Computed values

When HfSi3O8 [Immm] (on the lattice of GeSi3O8) is calculated with GGA-PBEsol, the mean nearest-neighbor separation is 1.760 Å and the average Hf-site bond length (6 nearest neighbors) is 1.954 Å.
We ran GGA-PBEsol on InGa$_{2}$N$_{3}$ [I$\bar{4}$m2] (+2% strain along [001], no Poisson relaxation) and found that its mean nearest-neighbor separation is 2.003 Å, its minimum first-shell distance around N is 1.973 Å and its longest N–neighbour distance in the first coordination sphere is 2.148 Å.
We ran GGA-PBEsol on a free-standing 2D crystal of ZrSnTe$_{4}$ and found that its mean nearest-neighbor separation is 2.891 Å, its vertical height h between the lowest and highest atoms is 3.567 Å, its unit-cell parameter a is 3.910 Å, its length of lattice vector b is 7.138 Å and its average Te-site bond length (3 nearest neighbors) is 2.921 Å.
We ran GGA-PBEsol on cubic rubidium niobate (lattice parameters set to KNbO$_{3}$ values) and found that its mean nearest-neighbor separation is 2.158 Å and its average Rb-site bond length (12 nearest neighbors) is 2.819 Å.